First-principles data

m-HfO2, osmium-for-hafnium substitution, net magnetization 1 μB (q = -1), 0 μB (q = -2) by r2SCAN (remark: the carrier changes its orbital on the way; the host also self-traps holes; from an extrapolated curve; such barriers missed their lab check, and real ones can be far lower) → classical thermal barrier for hole capture from the 1D configuration-coordinate model, starting charge state -2 2.05 eV